DFT results

We ran PBEsol on r²SCAN+rVV10 geometries on a freestanding (1̄11)-oriented monoclinic HfO₂ (P21/c) thin film with a thickness of 6 cation layers (no surface passivation, Ba incorporated on Hf sites of the second cation layer from the top, 1 per 44 Å² cell along with 1 oxygen vacancy) (remark: not checked against measurements) and found that its solution energy (taking up rock-salt BaO and giving off monoclinic HfO2) is 1.601 eV per Ba and its change on doping in the vacuum-level step (face near the dopants minus far face) is -0.56 eV.